crystal & space group & method & remark & hole effective mass (harmonic mean over directions) [m_e] \\
\hline
rock-salt LiCl & Fm-3m & DFT (PBE) & doubtful & 1.186 \\
zinc-blende AlP & - & DFT (PBE) & - & 0.353 \\